Computed values

| Compound | Symmetry | Theory | Highest thickness-shear piezoelectric coupling K² [%] | Largest thin-film piezoelectric coefficient e_31,f [C/m2] | Largest piezoelectric energy harvesting (PEH) figure of merit [GPa] |
|---|---|---|---|---|---|
| hexagonal potassium lithium sulfate | - | r2SCAN | 1.8 | 0.17 | 0.65 |
| ScNbCo2Sb2 | Pmn21, #31 | r2SCAN | 2.4 | 0.73 | 2.2 |
| GdY7O12 | I212121, #24 | r2SCAN and HSE06 | 0.0 | 0.01 | 0 |
| ZnSnTeO6 | P321, #150 | r2SCAN | 0.5 | 0.31 | 0.87 |